compound; system; theory; remark; ⟨d⟩ of the stretching bonds [angstrom]; Cartesian force constant of the bonded pair projected onto the bond axis [eV/Å²]; fraction of the band's vibrational character from the assigned motion [%]
hydroxylated α-cristobalite SiO2(101) (single silanols, 4.9 OH/nm²); "band of the Si-O stretch of OH bonded to Si (mixed with the bend of OH bonded to Si; the lower in wavenumber of 2 such; one mode per cell) at the reacting site after the step O-HfCl3* + H2O → O-HfCl2(OH)* + HCl (earlier: HfCl4 binds at O-H and loses Cl as HCl), 1.6 nm² cell"; r²SCAN+rVV10; the product may have lower forms; 1.614; 28.0; 41